formula, space group, functional, Hill-averaged shear modulus GH [GPa], E_VRH [GPa], highest zone-center phonon frequency of the computed cell [cm^-1], Poisson's ratio (Hill), Vickers hardness (empirical model) [GPa], longitudinal sound velocity vl (polycrystalline) [km s⁻¹]
Al3GaN2P2, Cmm2, HSE06, 74.03, 186.4, 555.7, 0.259, 11.18, 8.253